Computed values

[r2SCAN+rVV10] monoclinic Se8S (C2), (100) slab: VBM depth below vacuum = 5.35 eV
[r2SCAN+rVV10] ZnN2O2F4 (Pmmn), (100) surface: VBM depth below vacuum = 6.08 eV